{"formula": "In₃GaSe₂S₂", "sg": "#156", "case": "-3% (0001) biaxial strain", "xc": "PET-OMat-S+D3(BJ) (machine-learned potential)", "strain energy per atom [meV/atom]": 13.97, "mean biaxial stress (tension positive) [GPa]": -2.940}
{"formula": "fluorite-type Al₂Cu", "case": "-3% (001) biaxial strain, out-of-plane dimension fixed", "xc": "EAM (force field)", "strain energy per atom [meV/atom]": 38.03, "mean biaxial stress (tension positive) [GPa]": -13.69}
{"formula": "GaAlPSb", "sg": "#25", "case": "+1% (010) biaxial strain", "xc": "LDA", "strain energy per atom [meV/atom]": 2.095, "mean biaxial stress (tension positive) [GPa]": 1.415}
{"formula": "Sn₃S₄Se₂", "sg": "#156", "case": "+2.4% (0001) biaxial strain", "xc": "LAK", "remark": "doubtful: it includes the strain energy of another functional's geometry", "strain energy per atom [meV/atom]": 1.046}
{"formula": "SnGeTe₂", "sg": "#166", "case": "+1.6% (0001) biaxial strain, out-of-plane dimension fixed", "xc": "LDA", "strain energy per atom [meV/atom]": 5.357, "mean biaxial stress (tension positive) [GPa]": 1.844}
{"formula": "CrMnO4", "sg": "P21/m", "case": "+0.8% uniaxial strain along [001]", "xc": "MACE-MPA-0 (machine-learned potential)", "strain energy per atom [meV/atom]": 0.330, "axial stress under uniaxial loading (tensile positive) [GPa]": 1.192}
{"formula": "Ba₃ZrTi₂O₉", "sg": "#25", "case": "+3.38% shear deformation between [100] and [010]", "xc": "PBE", "strain energy per atom [meV/atom]": 5.005, "τ_shear [GPa]": 3.393}
{"formula": "GaAlP₂", "sg": "#115", "case": "+0.8% [100] uniaxial strain", "xc": "PBE", "strain energy per atom [meV/atom]": 0.500, "axial stress under uniaxial loading (tensile positive) [GPa]": 1.014}
{"formula": "K₂CdSe₂O₆", "sg": "#166", "case": "-0.5% (0001) biaxial strain", "xc": "PBEsol", "strain energy per atom [meV/atom]": 0.324, "mean biaxial stress (tension positive) [GPa]": -0.659}
{"formula": "BN", "sg": "P-6m2", "case": "+0.75% shear strain between [1-100] and [0001]", "xc": "vdW-DF-cx", "strain energy per atom [meV/atom]": 0.014, "τ_shear [GPa]": 0.069}
{"formula": "Cd₃ZnSe₂Te₂", "sg": "#156", "case": "-3% [0001] uniaxial strain", "xc": "Stillinger-Weber (force field)", "strain energy per atom [meV/atom]": 5.040, "axial stress under uniaxial loading (tensile positive) [GPa]": -1.835}
{"formula": "LuSc₃Ga₂Al₂O₁₂", "sg": "#146", "case": "uniaxial [0001] strain of +2.4%, laterally clamped", "xc": "PBE", "strain energy per atom [meV/atom]": 4.199, "axial stress under uniaxial loading (tensile positive) [GPa]": 5.185}